Task: estimate the r²SCAN+rVV10 result for Fe_4 cluster on the clean TiC(100) surface (minimum-energy piled-up or vertical arrangement).
Answer: d_min(Fe-Fe) in the cluster 2.35 Å, minimum distance to surface C atoms 1.87 Å, cluster net charge from Bader analysis 0.72 e, net Hirshfeld spin moment of the cluster 11.5 μ_B and adhesion energy from a single-point free-cluster reference at the supported geometry (positive if bound) 6.59 eV